DFT results

EuDyCuS3 [Pnma]; r²SCAN; effective electron mass in the b direction: 0.46 m0; electron effective mass along the a axis: 1.4 m0; electron effective mass along the c axis: 1.4 m0
RbMgIn2Cl5 [Immm]; r2SCAN+rVV10; electron effective mass along the c axis: 1.2 m0; electron effective mass along the a axis: 1.3 m0; effective electron mass in the b direction: 1.3 m0
CsPmSnS3 [P21/m]; r2SCAN+rVV10; effective electron mass in the b direction: 0.20 m0; me* (10° from [100]): 2.7 m0; electron effective mass along a direction 10° from the reciprocal axis c*: 3.1 m0
tetragonal TlS [I4/mcm]; r2SCAN+rVV10; in-plane (ab) electron effective mass: 0.39 m0; electron effective mass along the c axis: 0.25 m0; vs experimental value: electron mass = 0.07 m_e (tetragonal)
LiNpVO6 [P-1]; r²SCAN; conduction-band effective mass at 4° to the b direction: 3.0 m0; electron mass 11° off the [101] direction: 8.1 m0; electron eff. mass (25° off the (100) normal): 20 m0
CsLiMnS2 [I-4m2]; r²SCAN; in-plane (ab) electron effective mass: 1.4 m0; electron effective mass along the c axis: 7.2 m0
Cs3TiF8 [Cmcm]; r²SCAN; electron effective mass along the c axis: 42 m0
Li2NiSnO4 [I-4m2]; r2SCAN+U; in-plane (ab) electron effective mass: 0.40 m0; electron effective mass along the c axis: 0.53 m0
C16H15BrN2O [P-1]; r2SCAN+rVV10; electron mass 13° off the [11−1] direction: 4.9 m0; electron eff. mass (20° off the (100) normal): 8.6 m0; electron mass 17° off the [1−1−1] direction: 41 m0
Cu(IO3)2·2H2O [P21/c]; r2SCAN+rVV10; me* (7° from [100]): 12 m0; effective electron mass in the b direction: 40 m0
lithium hydrogen selenite [P212121]; r²SCAN; effective electron mass in the b direction: 1.1 m0; electron effective mass along the c axis: 3.2 m0; electron effective mass along the a axis: 7.6 m0
MgBe2N2 [P-3m1]; r²SCAN; in-plane (ab) electron effective mass: 0.47 m0; electron effective mass along the c axis: 1.4 m0